With r2SCAN meta-GGA, we obtain for the In₃Se₂ (101̄1) surface (space group R3̄m, #166) (10.5 Å thin film) an average distance from each atom to its closest neighbor of 2.812 Å, a geometric slab thickness excluding atomic radii of 9.610 Å and a minimum distance between any two atoms of 2.712 Å.

With r2SCAN-L, we obtain for the TlPtAsO₆ (112̄0) surface (space group P312, #149) (10.2 Å thin film) (remark: doubtful: it includes the strain energy of another functional's geometry) an E_surf of 1.34 J/m².

With DFT (PBEsol), we obtain for the Ca₂AgGaN (001) surface (space group P2₁/m, #11) (14.7 Å thin film) a density of states within about 0.2 eV of the Fermi energy of 0.375 states/eV per atom.

Calculations on Ga_Co (next to 4 Al and 4 Hf) in HfCo₃Al₂ (space group P3̄m1, #164) (1/18 substitution) with r2SCAN meta-GGA yield a density of states within about 0.4 eV of the Fermi energy of 0.415 states/eV per atom, a DOS spin polarization near EF of 19.25 %, a net magnetic moment of the simulation cell (spin only) of 9.326 Bohr magnetons and a highest spin moment of any atom of 0.988 Bohr magnetons.